HSE06 on r2SCAN geometries gives an In atom (bonded to 5 O and 1 H; to 5 O without the defect; 2.04 Å from the defect) at interstitial H (charge -1; as H on metal; nearest metals In at 1.9 Å, In at 2.0 Å, In at 2.8 Å, Zn at 3.0 Å and In at 3.2 Å) in non-crystalline In-Zn oxide of metal composition In:Zn = 5:1 (remark: such values missed their lab check, which had only other elements; a learned potential made the glass; usually not the lowest form at this charge; includes a lasting rearrangement of the glass) a C_Q(¹¹⁵In) of 167 MHz.
rev-vdW-DF2 predicts that a 5-atom Bi cluster on the bare, p(2×2)-reconstructed Ge(100) surface with buckled dimers (adsorption only, no surface reaction) (remark: the same calculation in r2SCAN+rVV10 missed its lab check) has a heaped or upright form energy, taken relative to the flat-lying form of 0.30 eV.
LC-ωPBE-D3(BJ)/SMD//B3LYP-D4 predicts that hydrolysis by water of the Si-Si bond of SiH3-SiH3 in aqueous solution (cluster model of silicon) (microsolvated by 2 additional waters, in pure water, direct adduct-free channel, not the lowest channel located) (remark: this method missed its lab check) has a maximum Gibbs energy rise from the reactants or any minimum to a later transition state at 25 °C of 173.0 kJ/mol.
HSE06 hybrid DFT predicts that Mg on Hf's site next to Nb on Hf's site in monoclinic HfO2 in P21/c (charge 0, spin 1/2, about C1 symmetry, nucleus: Mg with 6 O at 2.10 to 2.23 Å, part of the defect, 2.17 Å from the atom with the most spin) (remark: this charge is never the stable one; the isotropic part lacks core polarization) has a ²⁵Mg isotropic hyperfine coupling constant of 2.13 MHz and an anisotropic ²⁵Mg hyperfine coupling constant b (A∥ = a + 2b) of -0.26 MHz.
RPBE on r2SCAN+rVV10 geometries predicts that a shorted capacitor of polar (Pca21) Hf0.5Zr0.5O2 (001) between Ti-ended TiN(111) electrodes (8 cation planes thick, ordered alloy, rock-salt TiN strained to fit the film, abrupt single-domain model, polarization counted from cubic fluorite, with Zr in place of all the outermost cations at its top interface, polarized away from the top interface) (remark: the same calculation in HSE06 missed its lab check; the film became distorted at an interface) has a Φn (P pointing away from the interface) of 0.88 eV, an electron injection barrier at the electrode to which the polarization points of 0.32 eV, a hole barrier height for polarization directed away from the interface of 3.24 eV and a hole injection barrier at the electrode to which the polarization points of 3.81 eV.
r2SCAN+rVV10//rev-vdW-DF2 predicts that AlH3* → AlH2* + H* on the Al-terminated D0₂₃ ZrAl3(110) surface (remark: this method puts whole depositions too far uphill) has a ΔrE for separately adsorbed species of 0.20 eV.
r2SCAN meta-GGA gives V_Zr in zircon-type O4SiZr (total magnetic moment 2 μB for q = +2 and 1 μB for q = +1) (remark: the spin is unsure; such energies were too low in their lab check) a photon energy of vertical emission on electron capture at charge +2, if radiative of 4.39 eV and a vertical hole photoionization energy of the defect in charge state +2 of 0.85 eV.
ωB97M-V with measured sublimation enthalpies gives the reaction Ni(Me-amd)2(g) → Ni(s) + CH3NC(CH3)NCH2(g) + CH3CHNCH3(g) + HCN(g) + H2(g) (Me-amd: N,N'-dimethylacetamidinate) (remark: this method missed its lab check) a ΔrH(298 K) of 1.62 eV.
optB88-vdW//rev-vdW-DF2 gives the elementary step CHC* → CH* + C* over Ir(111) in the presence of 5.8 preadsorbed N* per nm² (lateral cell area: 1.03 nm²) (remark: the same calculation in rev-vdW-DF2 missed its lab check on clean surfaces' barriers; the layer rearranges into a higher form than its reference, and a lower one may exist) an activation energy from the adsorbed reactant of 1.37 eV.
RPBE//rev-vdW-DF2 predicts that atomic I adsorbed on Ni-terminated δ-Ni2Si(100) (axes b < a < c) precovered with 5.7 Cl per nm² (1.05 nm² cell) (remark: the same calculation in rev-vdW-DF2 missed its lab check on clean surfaces) has an adsorption energy E_ads (negative = bound) of -1.91 eV and an adsorption energy relative to that on the clean surface (positive = destabilized) of 0.62 eV.
r2SCAN meta-GGA gives an O atom (bonded to 1 Ga and 2 Zn; 2.82 Å from the defect) at an O vacancy holding one H (charge -1; as H on metal; the missing O was bonded to 3 Ga; nearest metals Ga at 1.5 Å, Ga at 1.9 Å, Ga at 2.0 Å, Zn at 2.5 Å and Zn at 3.4 Å) in non-crystalline Ga-Zn oxide of metal composition Ga:Zn = 1:2 (remark: not checked against measurements; a learned potential made the glass; it may ionize in a larger cell; metals trap two of the electrons, and in HSE06 such forms are almost never as stable as charge +1; without the cell's charged background, about 0.2 eV higher per unit of positive charge; with the core hole its sign may differ) an initial-state O 1s core-level shift (CLS) from the mean O binding energy in the defect-free film of -0.63 eV and an initial-state ΔBE(O 1s) vs. the same atom without the defect of 0.07 eV.
rev-vdW-DF2 predicts that CH3N(CH2)CH2 adsorbed on Al-terminated Ni2Al3(10-11) has a net Bader charge of the adsorbate of -1.53 e, an adsorption-induced work function change at a coverage of one adsorbate per 1.21 nm² of -0.36 eV and a highest adsorbate normal-mode frequency (harmonic approximation) of 3013 1/cm.
rev-vdW-DF2 predicts that the band of the Si-O stretch of OH bonded to Si (mixed with the motion of the slab's own bonds; the lower in wavenumber of 2 such; 3 modes per cell) at the reacting site after the step O-SiMe3* + MoO2Cl2 → O-MoO2Cl* + SiMe3Cl (earlier: SiMe3(NMe2) binds at O-H and loses NMe2 as HNMe2) on hydroxylated (101) face of α-cristobalite SiO2 with 4.9 OH nm⁻² present as single silanols (A_cell = 1.6 nm²) (remark: such values missed their lab check in r2SCAN+rVV10; the product may have lower forms) has an intensity-weighted ⟨ν̃_harm⟩ of 899 1/cm.
TASK gives C on Si's site with added F near the interface of nitrided SiO2 on the polar faces of 4H-SiC (interface 1 of nitrided SiO2 on Si-face 4H-SiC (0001), 0.7 Å into the 4H-SiC) (remark: one site in one model; a metastable level in HSE06; the same calculation in HSE06 missed its lab check) an ε(+3/+2) − E_VBM, 4H-SiC of 1.20 eV, an ε(+1/0) − E_VBM, 4H-SiC of 1.17 eV and an ε(0/-1) − E_VBM, 4H-SiC of 1.01 eV.
HSE06 (relaxed in HSE06) predicts that O vacancy in amorphous In–Sc–O with a cation ratio In:Sc of 5:1 (remark: a learned potential made the glass; not checked against measurements) has a standard deviation among sites of the lowest single-hop migration barrier of the vacancy, charge state +2 of 0.41 eV.
LAK on r2SCAN geometries predicts that an In atom (bonded to 6 O; 2.76 Å from the defect) at interstitial H (charge +1; as a hydroxyl; nearest metals Ga at 2.4 Å, Ga at 2.5 Å, Ga at 2.6 Å, In at 2.8 Å and Zn at 2.8 Å) in amorphous 2:3:1 indium-gallium-zinc oxide (remark: such values missed their lab check, which had only other elements; a learned potential made the glass) has a C_Q(¹¹⁵In) of -240 MHz.
r2SCAN molecular dynamics predicts that one impact of a neutral 25 eV Ar atom on β-Si3N4(0001) with 6.0 NH2 and 6.0 NH per nm², after 4.0 exchanges per nm² of NH2 for Cl (incident along the normal, aimed at a point 0.1 Å from the highest Si atom, on a line that passes 0.53 Å from H 0.8 Å above the top and 0.93 Å from N at the top, slab at 0 K, depths below the host's highest atom, negative above it) (remark: the total energy wasn't well conserved; one trajectory, not a mean) has a total kinetic energy of the slab atoms after 1.2 fs of 0.00 eV, a total kinetic energy of the slab atoms after 7.1 fs of 0.00 eV, a total kinetic energy of the slab atoms after 13 fs of 0.03 eV, a total kinetic energy of the slab atoms after 18.9 fs of 1.11 eV, a total kinetic energy of the slab atoms after 24.8 fs of 4.30 eV and a total kinetic energy of the slab atoms after 26.3 fs of 5.30 eV.
r2SCAN meta-GGA predicts that an O atom (bonded to 2 Ga and 2 Zn; 3.46 Å from the defect) at an O vacancy (charge +2; the missing O was bonded to 2 Ga and 1 Zn; nearest metals Zn at 1.7 Å, Ga at 2.2 Å, Ga at 2.6 Å, Ga at 3.1 Å and Zn at 3.1 Å) in non-crystalline Ga-Zn oxide of metal composition Ga:Zn = 2:1 (remark: not checked against measurements; a learned potential made the glass; includes a lasting rearrangement of the glass; without the cell's charged background, about 0.2 eV higher per unit of positive charge; with the core hole its sign may differ) has an initial-state O 1s core-level shift (CLS) from the mean O binding energy in the defect-free film of -0.43 eV and an initial-state ΔBE(O 1s) vs. the same atom without the defect of -0.55 eV.
PBE0-D3(BJ)/SMD//B3LYP-D4 with no outer waters gives the combined e⁻ and H⁺ addition to [MoO3Cl2(H2O)]²⁻ forming [MoOCl2(OH)3]²⁻ in aqueous solution (remark: the same calculation in ωB97M-V/SMD missed its lab check; the method's mean absolute error on like measurements is 0.38 V) a standard redox potential (vs. SHE) of 0.01 V.
RPBE//r2SCAN+rVV10 predicts that the etch step (*Ge)(*Si)(*SiH)GeH + H2O(g) → (*Ge)(*SiH)GeH(OH) + *SiH (H2O breaking the Ge-Si back bond) on dimerized Si0.5Ge0.5(100)-(2×1) with all dimer atoms singly capped by hydrogen (Ge bound before reaction to one H (1.54 Å), two Si (2.40 and 2.46 Å) and another Ge (2.44 Å), of which the 2.40 Å bond breaks, 1.22 nm² in-plane cell) (remark: r2SCAN+rVV10 missed its lab check on barriers; one random arrangement of the alloy) has an energy barrier from the adsorbed reactants to the transition state of 1.81 eV, an energy of the transition state with respect to the infinitely separated reactants of 1.93 eV, an energy barrier for the reverse reaction of 0.98 eV and an effective activation energy Ea,eff (greatest rise from any state to any later state) of 1.93 eV.
HSE06 on r2SCAN geometries predicts that 4H-SiC (P63mc) doped with 7.6×10²⁰ cm⁻³ Cd (1.56% of the C sublattice) (neutral dopant in a periodic supercell, hexagonal site with 4 Si neighbors, undoped r2SCAN lattice parameters, 3m site symmetry, without SOC) (remark: not checked against measurements) has an energy shift of the top of the valence band on doping, with the cores of the host atoms lined up of -0.104 eV, an unfolded weight at the valence band edge Ev of 87 %, a cadmium character of the valence band edge of 0.4 %, a valence-band-edge spin splitting ΔEv (minority − majority) of 0.018 eV, an EC(doped) − EC(undoped) with the host cores aligned of 0.052 eV and a CBM spectral weight of 89 %.
r2SCAN+rVV10 predicts that zb-AlN:In,Y with In on 8.33% and Y on 8.33% of cation sites (fully relaxed Al40In4Y4N48 supercell, one special quasi-random structure) (remark: not checked against measurements) has a total energy difference with respect to the wurtzite phase of 52.7 meV per formula unit.
HSE06 + one-dimensional multiphonon theory gives C_i-Sc_Si in 4H-CSi in P63mc (at the k site of the Si sublattice, magnetization 1 μB (charge state 0) and 0 μB (charge state -1), metastable geometry in charge state -1) (remark: from an extrapolated curve; other routes probably dominate; such values missed their lab check badly, and real capture can be far faster) a hole capture cross section by direct multiphonon emission at room temperature for the defect in charge state -1 of 2.2e-20 cm², a hole capture cross section by direct multiphonon emission at 150 K for the defect in charge state -1 of 1.8e-20 cm², a hole capture cross section by direct multiphonon emission at 450 K for the defect in charge state -1 of 5.4e-20 cm², a hole capture coefficient Cp at room temperature by direct multiphonon capture, initial charge state -1 of 2e-13 cm³/s and an Ea of the hole-capture cross-section σp(T) around 300 K (initial charge state q = -1) of 0.04 eV.
HSE06 hybrid DFT gives an O vacancy with added 2 H near the interface of Al-doped HfO2/SiO2 on Si(001) (0.5 Å into the amorphous SiO2 from interface 2, the first interface of SiO2 with HfO2) (remark: one site in one model; one charge is only metastable; the passivant doesn't stay bonded at the defect; this method missed its lab check) an Et − Ev (+2/0), Si of -0.36 eV.